We ran DFT (r2SCAN) on the (001) facet of Rb₂Pb₄O₇ (P-1, no. 2) (outermost layer 2 O, subsurface Pb₂O, from the bulk band edges) and found that its ionisation energy is 5.3 eV.
We ran r²SCAN+rVV10 on the (001) surface of Bi2MnSe4 (C2/m) (ending in Se over Bi, from the bulk band edges) and found that its ionisation energy is 4.8 eV.
When the (100) facet of CuAu-ordered GaAlN₂ (P-4m2, no. 115) (outermost layer AlN, subsurface GaN, from the bulk band edges) is calculated with hybrid DFT (HSE06), the ionisation energy is 6.6 eV.
When the (130) facet of BaCuScS₃ (Cmcm, no. 63) (outermost layer Cu, subsurface Ba, from the bulk band edges) is calculated with DFT (r2SCAN), the ionisation energy is 3.9 eV.
We ran DFT (r2SCAN) on the (11-20) facet of Sc₇BCl₁₂ (R3, no. 146) (outermost layer Cl, subsurface Cl, Cl and Sc, from the bulk band edges) and found that its ionisation energy is 4.2 eV.
When the (100) facet of YAgSn₂Se₄ (P2/m, no. 10) (outermost layer a half-occupied layer of AgSn, subsurface 2 Se, from the bulk band edges) is calculated with hybrid DFT (HSE06), the ionisation energy is 4.0 eV.
When the (100) facet of FeF₃ (Pm-3m, no. 221) (outermost layer a half-occupied layer of F, subsurface FeF₂, from the bulk band edges) is calculated with r²SCAN+U, the ionisation energy is 10.8 eV.
When the (011) surface of SrLaAgSeS2 (Cmcm) (ending in Ag over S, from the bulk band edges) is calculated with r²SCAN+rVV10, the ionisation energy is 6.1 eV.
We ran hybrid DFT (HSE06) on the (10-1) surface of LaAg2InF8 (P2/m) (ending in 2 F over 2 F and LaAg2In, from the bulk band edges) and found that its ionisation energy is 8.2 eV.
We ran hybrid DFT (HSE06) on the (11-20) facet of wurtzite CuI (outermost layer CuI, subsurface CuI, from the bulk band edges) and found that its ionisation energy is 5.5 eV. In the lab, CuI (F-43m) shows an ionisation energy of 6 eV (photoemission threshold).
When the (100) facet of Ba₂Ga₂SiO₇ (P2₁, no. 4) (outermost layer a half-occupied layer of Ba, subsurface O, from the bulk band edges) is calculated with DFT (r2SCAN), the ionisation energy is 2.9 eV.
When the (001) facet of Ca₂AlMoO₆ (P2₁/c, no. 14) (outermost layer a half-occupied layer of Ca₂O₂, subsurface 2 O, from the bulk band edges) is calculated with hybrid DFT (HSE06), the ionisation energy is 3.2 eV.
We ran hybrid DFT (HSE06) on the (11-1) facet of Ag₂HgSnTe₃S (Cm, no. 8) (outermost layer Ag, subsurface Te, from the bulk band edges) and found that its ionisation energy is 5.6 eV.
When the (110) facet of LiMn₂O₄ (C2/m, no. 12) (outermost layer Mn, subsurface Li, from the bulk band edges) is calculated with r²SCAN+U, the ionisation energy is 2.6 eV.
When the (11-20) surface of LiCa3OsO6 (R-3c) (ending in Ca2O2 over Ca, from the bulk band edges) is calculated with DFT (r2SCAN), the ionisation energy is 3.2 eV.
We ran DFT (r2SCAN) on the (100) facet of YGaF₆ (Fm-3m, no. 225) (outermost layer F, subsurface YGaF₄, from the bulk band edges) and found that its ionisation energy is 11.5 eV.